[ωB97M-V//ωB97X-D3(BJ)] process IrHCl3(g) + e⁻ → IrCl3(g) + H⁺(g) + 2e⁻ (remark: not checked against measurements): thermochemical threshold energy at 0 K = 16.06 eV
[ωB97M-V//ωB97X-D3(BJ)] process NbO(NH2)2(g) + e⁻ → Nb(NH2)2(g) + O⁺(g) + 2e⁻ (remark: not checked against measurements): thermochemical threshold energy at 0 K = 21.52 eV
[r2SCAN-D4//ωB97X-D3(BJ)] the gas-phase dissociative electron attachment e⁻ + ZrClI → ZrI + Cl⁻ (remark: not checked against measurements; a ground state's spin is unsure): thermochemical threshold energy at 0 K = 1.68 eV
[B2GP-PLYP-D3(BJ)//ωB97X-D3(BJ)] the gas-phase dissociative electron attachment e⁻ + RuF(CO)2 → Ru(CO)2 + F⁻ (remark: not checked against measurements): thermochemical threshold energy at 0 K = 1.22 eV
[ωB97M-V//ωB97X-D3(BJ)] gas-phase EI fragmentation pathway Ge(NCO)4 + e⁻ → [Ge(NCO)3]⁺ + NCO + 2e⁻ (remark: not checked against measurements): thermochemical threshold energy at 0 K = 12.14 eV
[ωB97M-V//ωB97X-D3(BJ)] the gas-phase dissociative ionization e⁻ + CoMe(CO)3 → Co(CO)3⁺ + CH3 + 2 e⁻ (remark: not checked against measurements; far from the other functionals; a ground state's spin is unsure): thermochemical threshold energy at 0 K = 8.46 eV
[ωB97M-V//ωB97X-D3(BJ)] process CuHF(g) + e⁻ → CuF(g) + H⁺(g) + 2e⁻ (remark: not checked against measurements): thermochemical threshold energy at 0 K = 15.35 eV
[ωB97M-V//ωB97X-D3(BJ)] gas-phase ion-pair formation e⁻ + Htriaz → (CH3)2CHNN⁻ (as loosely held pieces) + NHiPr⁺ (rearranged) + e⁻, parent molecule: 1,3-diisopropyltriazene (remark: not checked against measurements): thermochemical threshold energy at 0 K = 6.10 eV